PBEsol ΔSCF on r2SCAN+rVV10 geometries gives an F atom (bonded to Ge of the surface) of reacted SF6 (split into F3S (on Ge), F (on Ge) and 2 × F (on Si)) on bare Si0.5Ge0.5(100), with buckled dimers (p(2×2)) (coverage 0.82 per nm²) (remark: its lab check passed, but had no case like this; one random arrangement of the alloy; other products may be lower) a binding energy E_b of the fluorine 1s level with respect to the vacuum level of the surface without adsorbates (calibrated to one measured line) of 688.90 eV.
r2SCAN ΔSCF on r2SCAN+rVV10 geometries predicts that an F atom (bonded to In of the surface) of the adsorbed product of the step WF6 → WF5* + F* on clean InAs(110) slab (coverage 0.64 per nm²) (remark: its lab check passed, but had no case like this; the product may have lower forms) has a binding energy E_b of the fluorine 1s level with respect to the vacuum level of the surface without adsorbates (calibrated to one measured line) of 687.29 eV.
HSE06 ΔSCF on r2SCAN+rVV10 geometries gives an F atom (bonded to Mo; one of 3 alike) of intact adsorbed MoF6 on amorphous HfO2 surface at a coverage of 6.7 F atoms per nm² (coverage 0.84 per nm²) (remark: its lab check passed, but had no case like this; one small patch, and a learned potential made the glass; the surface is metastable, as it has a lower form; a bond of the surface opens; less sure, as electrons probably drifted into a level that the hole pulls down) a binding energy E_b of the fluorine 1s level with respect to the vacuum level of the surface without adsorbates (calibrated to one measured line) of 690.68 eV.
HSE06 ΔSCF on r2SCAN+rVV10 geometries gives an F atom (in F4Mo; bonded to Mo, and to Al of the surface; F-Mo 2.17 Å, F-surface Al 1.79 Å; one of 2 alike) of reacted MoF6 (split into F4Mo (on Al and N) and 2 × F (on Al)) on clean AlN(10-10) slab (coverage 1.08 per nm²) (remark: its lab check passed, but had no case like this; other products may be lower; less sure, as electrons probably drifted into a level that the hole pulls down) a binding energy E_b of the fluorine 1s level with respect to the vacuum level of the surface without adsorbates (calibrated to one measured line) of 690.64 eV.
PBEsol ΔSCF on r2SCAN+rVV10 geometries predicts that an F atom (bonded to Mg of the surface; one of 2 alike) of reacted NF3 (split into FN (on Mg and O) and 2 × F (on Mg)) on clean MgO(100) slab (coverage 0.71 per nm²) (remark: its lab check passed, but had no case like this; other products may be lower; less sure, as electrons probably drifted into a level that the hole pulls down) has a binding energy E_b of the fluorine 1s level with respect to the vacuum level of the surface without adsorbates (calibrated to one measured line) of 686.96 eV.
RPBE ΔSCF on r2SCAN+rVV10 geometries predicts that an F atom (bonded to Ti; one of 2 alike) of intact adsorbed TiF4 on clean C54-TiSi2(001) slab (coverage 0.64 per nm²) (remark: its lab check passed, but had no case like this; the thin slab distorts; the surface is metastable, as it has a lower form) has a F 1s binding energy (referenced to the Fermi level, calibrated to one measured line) of 683.92 eV.
r2SCAN ΔSCF on r2SCAN+rVV10 geometries predicts that an F atom (bonded to W; F-W 1.87 Å) of intact adsorbed WF6 on W(110) (clean surface) (coverage 0.88 per nm²) (remark: its lab check passed, but had no case like this; at best metastable, as a reacted form is lower; a charge-transfer final state, so the main line may lie higher) has a F 1s binding energy (referenced to the Fermi level, calibrated to one measured line) of 683.81 eV.
PBEsol ΔSCF on HSE06 geometries gives an added F atom (bonded to 1 Si at 1.61 Å; 1.8 Å into the amorphous SiO2 from the interface) at a Si dangling bond (backed by two O and one Si) with added F (charge 0; 1.6 Å into the amorphous SiO2 from the interface) in a stack of SiO2 on Si(111) (remark: atoms' shifts narrowly missed their lab check; one small model of the interface) a F 1s peak position in binding energy (zero at the Si VBM, one-point experimental calibration) of 686.27 eV.
r2SCAN ΔSCF on HSE06 geometries gives an added F atom (bonded to 1 Al at 1.73 Å and 1 In at 2.30 Å with an angle of 117°; 2.3 Å into the amorphous Al2O3 from the interface) at an O vacancy with added F (charge +1; 2.3 Å into the amorphous Al2O3 from the interface) in a stack of a-Al2O3 on a-InGaZnO4 (remark: atoms' shifts narrowly missed their lab check; one small model of the interface) a core-level F 1s binding energy (on a scale that puts the mean O 1s line of the amorphous Al2O3 at 531 eV, calibrated to one measured line of each element) of 686.04 eV.
PBEsol ΔSCF on r2SCAN+rVV10 geometries predicts that an F atom (bonded to Ta, and to Si of the surface) of intact adsorbed TaF5 on bare, unpassivated NiSi(010) (space group No. 62, Pnma setting, b shortest) (coverage 0.89 per nm²) (remark: its lab check passed, but had no case like this; the thin slab distorts; the surface is metastable, as it has a lower form; partly dissociated, with a bond stretched by over 18%; at best metastable, as a reacted form is lower) has a F 1s binding energy (referenced to the Fermi level, calibrated to one measured line) of 686.08 eV.
PBEsol ΔSCF on HSE06 geometries gives an added F atom (bonded to 1 Si at 1.61 Å; 0.9 Å into the amorphous HfO2 from the interface) at a Si dangling bond (backed by three Si) with added F (charge 0; 0.1 Å into the amorphous HfO2 from the interface) in a stack of Si(001) with an overlayer of HfO2 (remark: atoms' shifts narrowly missed their lab check; one small model of the interface) a F 1s peak position in binding energy (zero at the Si VBM, one-point experimental calibration) of 685.37 eV.
r2SCAN ΔSCF on HSE06 geometries gives an added F atom (bonded to 1 Si at 1.68 Å and 1 Ga at 2.12 Å with an angle of 118°; 1.0 Å into the amorphous SiO2 from the interface at the Ga face (0001) of GaN) at an O vacancy with added F (charge +1; 1.0 Å into the amorphous SiO2 from the interface at the Ga face (0001) of GaN) in a stack of SiO2/GaN structure with polar interfaces (remark: atoms' shifts narrowly missed their lab check; one small model of the interface) a F 1s core-level energy below the GaN valence band maximum, with one-point calibration to experiment of 685.75 eV.